Calculated properties

Crystal; System; Method; Result
α-alumina; complex of a missing Al atom and a Ca-on-Al substitution, charge -3, spin 1/2, about C1 symmetry; DD-PBE0 on HSE06 geometries; "total aluminum spin population 0.00 electrons; total calcium spin population 0.02 electrons; total oxygen spin population 0.99 electrons"
wurtzite gallium nitride; complex of an O-on-N substitution and a Mn-on-Ga substitution, charge 0, spin 5/2, about Cs symmetry, nucleus: N with 3 Ga at 1.90 to 1.92 Å and 1 Mn at 2.05 Å, 2.05 Å from the atom with the most spin, mean of 3 alike; DFT-HSE06; "¹⁴N HFC principal value A_ii (lowest in magnitude) 0.50 MHz; ¹⁴N principal hyperfine coupling constant (middle by magnitude) 0.58 MHz; A(¹⁴N) principal value (largest in magnitude) 1.49 MHz; core-polarization contribution to the ¹⁴N isotropic hyperfine coupling constant -0.28 MHz"